Calculated properties

Task: estimate the r2SCAN+rVV10 result for ZnWS$_{4}$ in P2/c.
Answer: formation energy from the elements -0.55 eV per atom

Task: estimate the rSCAN result for LiScTe$_{2}$ in R$\bar{3}$m.
Answer: theoretical E$_{gap}$ 0.81 eV

Q: What does HISS give for MgZr$_{3}$N in Pmmm (under biaxial strain of -3.6% in the (100) plane)?
A: The theoretical E$_{gap}$ is 0.00 eV.

Task: estimate the r2SCAN+D3(BJ) result for Be$_{2}$Al$_{2}$Si$_{2}$P$_{3}$N$_{3}$ in P1 (remark: doubtful: differences from other cells or methods may come from unequal k-meshes, smearings or other settings).
Answer: one-third of the trace of the high-frequency dielectric tensor 7.602

Task: estimate the MACE-MPA-0 (machine-learned potential) result for LaAu$_{4}$In in F$\bar{4}$3m.
Answer: volume per atom 21.7 Å3/atom

Task: estimate the MEAM (force field) result for Fe$_{2}$Co in I4/mmm (under 16 GPa).
Answer: softest optical mode frequency at q = 0 (negative if unstable) 286.6 1/cm

Q: What does PBEsol give for RhPtAl$_{2}$ in Pmmm?
A: The K$_{0}$ is 208 GPa.

Q: What does r²SCAN give for VCr$_{2}$Co$_{6}$Al$_{3}$ in Immm?
A: The density of electronic states g(E) within roughly 0.4 eV on either side of the Fermi level is 0.540 states/eV per atom, the DOS spin polarization near E$_{F}$ is 81.51 %, the frequency of the highest optical mode at Γ in the computed cell is 388.2 1/cm, the maximum local spin moment is 1.969 Bohr magnetons and the formation energy referenced to the Fm$\bar{3}$m phases of CrCo$_{2}$Al and VCo$_{2}$Al is -16.58 meV/atom.